Computed values

Q: What does r2SCAN with independent particles and HSE06's gap, at long wavelengths give for Cs2BaTiSe5 [P21] (gap: HSE06, wavelength: 589, thickness: 500)?
A: The index of refraction n(λ → ∞) at the independent-particle level is 2.50 and the independent-particle birefringence Δn in the long-wavelength limit is 0.459.

Q: What does r2SCAN+rVV10 with independent particles and HSE06's gap, at long wavelengths give for InVO4 [Cmcm] (gap: HSE06, wavelength: 589, thickness: 500)?
A: The index of refraction n(λ → ∞) at the independent-particle level is 2.01 and the independent-particle birefringence Δn in the long-wavelength limit is 0.092.

Task: estimate the r2SCAN with independent particles and HSE06's gap, at long wavelengths result for monoclinic Y2O3 [C2/m] (gap: HSE06, wavelength: 420, thickness: 500).
Answer: index of refraction n(λ → ∞) at the independent-particle level 1.95 and independent-particle birefringence Δn in the long-wavelength limit 0.039
Experimentally, it has a refractive index of 1.97 (B-type, at 589 nm, only one index listed).

Q: What does r2SCAN with independent particles and r2SCANh's gap, at long wavelengths give for cubic ordered Li3Mg3Ga0.5Al0.5P4 [F-43m] (gap: own, wavelength: 1030, thickness: 500)?
A: The index of refraction n(λ → ∞) at the independent-particle level is 2.53 and the independent-particle birefringence Δn in the long-wavelength limit is 0.000.